First-principles data

Q: What does vdW-DF-cx give for rhombohedral SnTe₂ (tin ditelluride) in R-3m?
A: The calculated band-gap energy is 0.00 eV.

Task: estimate the PBEsol result for orthorhombic Ga₂BN₃ in Imm2 (at 5 gigapascals).
Answer: directionally averaged hole effective mass (harmonic mean) 0.501 mₑ

Task: estimate the PET-OMat-S (machine-learned potential) result for A15 Nb₃Au.
Answer: VRH shear modulus G 29.77 GPa, Young's modulus E in the Hill approximation 84.35 GPa, elastic tensor component C11 275.9 GPa, elastic tensor component C12 115.0 GPa, elastic tensor component C44 12.99 GPa and Poisson's ratio (Hill) 0.417

Q: What does LDA give for tetragonal Mn₂NiPd in P4/nmm (remark: not the ground state; doubtful: it relaxed to a cell whose proportions differ from the given one's by over 8%)?
A: The total magnetic moment per atom is 0.27 μB/atom.

Q: What does SG4 give for tetragonal Sc₃Cu₂Hg in P4/mmm?
A: The bulk modulus B0 is 94 GPa.

Q: What does PBEsol give for CaTiN2 in P3m1?
A: The formation energy from the elements is -1.27 eV atom⁻¹.

Task: estimate the r2SCAN result for gamma′-TaCo₃ (-3% axial strain in the [111] direction).
Answer: near-Fermi-level density of states (DOS, window half-width ≈ 0.2 eV) 0.711 states/eV per atom, Fermi-surface average of vF 2.980 10⁵ m/s and tension-positive uniaxial stress -14.69 GPa

Task: estimate the r2SCAN result for trigonal Cd₃SSe₂ in P3m1.
Answer: unit-cell edge length a 4.284 Å, cell length c 20.95 Å, ρ 5.260 g cm⁻³ and mean nearest-neighbor separation 2.607 Å

Task: estimate the PBEsol result for tetragonal ZnMnSi in P4/nmm (remark: not the ground state).
Answer: total magnetic moment per atom 0.54 μB/atom

Q: What does r2SCAN give for hexagonal PtCo₃Ge₂ in P-6m2?
A: The total magnetic moment per atom is 0.60 μB/atom.

Task: estimate the SOGGA result for monoclinic Mo₄Pd₅Pt₃ in C2.
Answer: formation energy from the elements -0.26 eV atom⁻¹

Q: What does HSE06+D3 give for triclinic C₂₀H₁₇ClN₂O₄ in P1 (at 4 gigapascals) (remark: doubtful)?
A: The me* is 4.02 mₑ.

Task: estimate the PBEsol result for hexagonal Fe₅Si in P-62m ((0001) in-plane biaxial strain of -0.5%).
Answer: strain along the (0001) plane normal 0.344 %

Task: estimate the r2SCANh result for orthorhombic Ca₂CdPBi in Cmc2₁ (-0.75% axial strain in the [100] direction).
Answer: calculated minimum direct band gap 0.984 eV

Task: estimate the HSE06 result for Al2B6N5P3 in P3m1 (+2% uniaxial strain along [1-100], other dimensions held).
Answer: calculated minimum direct band gap 1.728 eV and median energy of optical excitations 8.382 eV

Task: estimate the r2SCAN result for orthorhombic Ru₂Ni₃Al₃Si₂ in Amm2 ((001) in-plane biaxial strain of +3%).
Answer: near-Fermi-level density of states (DOS, window half-width ≈ 0.2 eV) 0.331 states/eV per atom, strain energy 24.96 meV atom⁻¹ and mean biaxial stress (tension positive) 10.43 GPa

Task: estimate the MS0 result for cubic Sr₂FeTaO₆ in Fm-3m.
Answer: largest local spin magnetic moment μ_spin 4.171 μ_B

Task: estimate the PBEsol result for monoclinic Zr₅VC₆ in C2/m ((001) in-plane biaxial strain of -1.5%).
Answer: near-Fermi-level density of states (DOS, window half-width ≈ 0.4 eV) 0.278 states/eV per atom, strain energy 9.487 meV atom⁻¹ and mean biaxial stress (tension positive) -8.086 GPa

Task: estimate the rVV10 result for trigonal Sn₂NiF₆ in P-3 (collinear AFM, moments changing sign from one (0001) plane to the next).
Answer: volume per atom 13.7 A^3/atom

Q: What does mTASK give for hexagonal LuAgO₂ in P6₃/mmc?
A: The calculated band-gap energy is 3.28 eV.

Task: estimate the PBEsol result for MgBeSe2 in P3m1 (remark: without LO-TO splitting).
Answer: ω_max(Γ) 508 cm-1

Task: estimate the WC result for YFeSi in Pnma (remark: doubtful: it includes the strain energy of another functional's geometry).
Answer: formation energy from the elements -0.64 eV atom⁻¹

Task: estimate the PBEsol result for Mn2AlAu in P4/mmm (remark: doubtful).
Answer: E_MAE (easy axis > 0) 0.179 meV atom⁻¹ and K_MCA (> 0 for an easy axis) 2.067 MJ/m³

Task: estimate the LDA result for rhombohedral In₃GaNAs₃ in R3m.
Answer: near-Fermi-level density of states (DOS, window half-width ≈ 0.2 eV) 0.130 states/eV per atom